Crystal  Symmetry  System  Method  Remark  log10 of the vacancy concentration per host atom required to trap 50% of the N at 100 °C  log10 of the vacancy concentration per host atom required to trap 50% of the N at 400 °C  log10 of the vacancy concentration per host atom required to trap 50% of the N at 800 °C
WC  #187  nitrogen trapped by the tungsten vacancy  RPBE on rescaled r2SCAN geometries  not checked against measurements  -57.5  -32.4  -20.8
TaSi2  #180  nitrogen trapped by the silicon vacancy  RPBE on rescaled r2SCAN geometries  not checked against measurements  -16.8  -9.6  -6.3
NiSi2  #225  nitrogen trapped by the nickel vacancy  DFT (r2SCAN)  not checked against measurements  -17.0  -9.6  -6.2